1. MoNb4Ta4, (110)-cut slab, roughly 14 angstroms thick, using the ordered phase's crystallographic axes, outermost niobium atoms replaced by vanadium: DFT-PBEsol computed electronic band gap 0.00 eV
2. Pb2RuKO6 (010) in #14, 12.5 Å thick layer: HSEsol computed electronic band gap 0.00 eV
3. Ni2CoRu (11-20) in #187, 3.8 Å thick layer: DFT-HSE06 computed electronic band gap 0.00 eV
4. Nb2SnPtS8 in #6: HSEsol computed electronic band gap 0.00 eV
5. VNb4Ge3 (100) in #140, 10.0 Å thick layer: DFT-HSE06 computed electronic band gap 0.00 eV
6. GdTe2 (100) in #129, 8.8 Å thick layer: DFT-HSE06 computed electronic band gap 0.75 eV
7. MgPSe3 in R-3, sheet, 2 layers: HSEsol computed electronic band gap 3.00 eV
8. Ni2RhTe6 (11-20) in #162, 10.1 Å thick layer: r2SCAN+rVV10 computed electronic band gap 0.00 eV
9. TaCo3 in I4/mmm, (100) surface, 7.2 Å film: PBEsol+DMFT computed electronic band gap 0.00 eV
10. AuIr2Si2 (101) in #139, 6.9 Å thick layer: optB88-vdW computed electronic band gap 0.00 eV
11. Y3MnAl3Ge2 in P-62m: DFT-HSE06 (remark: not the ground state) computed electronic band gap 0.00 eV
12. Sc4CS3 (100) in #139, 5.0 Å thick layer: HISS computed electronic band gap 0.00 eV
13. Ru2Co3Al5 in P4/mmm: DFT-r2SCAN computed electronic band gap 0.00 eV
14. Ti2CoS4 (010) in #12, 8.3 Å thick layer: PBEsol+DMFT computed electronic band gap 0.00 eV
15. Ga4Rh (110) in #114, 10.5 Å thick layer: DFT-HSE06 computed electronic band gap 0.00 eV
16. AgHf6Sb2 in #189: HSE12s computed electronic band gap 0.00 eV